[r²SCAN+rVV10] unsupported (110) nanosheet of 6 cation layers taken from cubic rock-salt AlN (Fm-3m), bare (remark: not checked against measurements): bond length averaged over cation layer 1 as counted from each of the two surfaces = 1.955 Å, bond length averaged over cation layer 2 as counted from each of the two surfaces = 1.993 Å, bond length averaged over cation layer 3 as counted from each of the two surfaces = 2.012 Å